{"compound": "the reaction BCl* + H* → HCl* + B* on Mo(110)", "method": "optB88-vdW//rev-vdW-DF2", "remark": "not checked against measurements", "ΔrE for separately adsorbed species [eV]": 1.78}
{"compound": "(2×1) Si(100) with Cl on every dimer atom, one each", "system": "etch step (*Ge)2SiCl2 → the surface without it + SiCl2(g) (SiCl2 leaving; once the site has reacted with 1 Cl2; Ge in place of two of the site's Si neighbours), surface unit cell of 1.18 nm²", "method": "HSE06-D3(BJ)//r2SCAN+rVV10", "remark": "not checked against measurements; includes the strain of a crowded layer", "surface reaction energy before product desorption [eV]": 1.03}